In2AlP2As (space group P3m1)
functional: PET-OMAD-S+D3(BJ) (machine-learned potential)
frequency of the lowest Γ-point optical mode (negative values denote imaginary frequencies): 40.44 1/cm

cubic AlSb, (110) face, 13.1 Å thick
functional: r²SCAN
electron affinity (EA): 4.2 eV
measured: electron affinity = 3.65 eV (single crystal, (110) face, photoelectric threshold minus gap)

Al4N3P (space group P3m1), neutral Al vacancy (V_Al) (site 4 of 4), 32-atom host supercell
functional: GGA-PBE
DOS within ~0.4 eV of EF: 0.129 states/eV per atom

TaSnSe4 (space group C2/m), sheet, 1 layer
functional: PBE+D3(BJ)
average nearest-neighbor distance: 2.640 Å
separation of the outermost nuclei along the surface normal: 3.457 Å
lattice constant a: 3.619 Å
unit cell dimension b: 12.98 Å

TiSn2S3Se3 (space group R3), atomically thin sheet, N = 2 layers
functional: HSE
calculated electronic band gap: 0.7 eV

Mg5Zn2Se7 (space group Immm)
functional: GGA-PBEsol
calculated electronic band gap: 0.2 eV

TiPdPt2Si3Ge (space group Pm)
functional: r²SCAN
remark: doubtful: it includes the strain energy of another functional's geometry
formation enthalpy: -0.5 eV atom⁻¹

HfTiN2 (space group P4/nmm), C substituting for N (next to 5 Hf and 1 Ti), 6.25% C
functional: r²SCAN
DOS within ~0.4 eV of EF: 0.359 states/eV per atom